PBEsol+SOC run on ordered FeGe₀.₅Si₀.₅ (space group P4/mmm), (110) surface, thickness t = 3.9 Å finished: electronic DOS in a window of about ±0.2 eV centered on the Fermi energy = 1.156 states/eV per atom, maximum atom-resolved spin moment = 1.492 μ_B, maximum absolute local orbital moment = 0.069 μ_B
r²SCAN run on V2CoAl (space group I4/mmm), neutral V-on-Al antisite, 32-atom cell finished: mean outward NN displacement Δr around the defect = -0.014 Å, largest displacement of a host atom = 0.080 Å
PBEsol run on ordered CaAuAs₀.₅Sb₀.₅ (space group P3m1), (112̄0) surface, thickness t = 6.8 Å finished: electron affinity χ = 3.49 eV
r²SCAN run on TaMo₂CN₂ (space group P6̄m2), (112̄0) surface, thickness t = 4.3 Å finished: surface energy γ = 3.18 J/m^2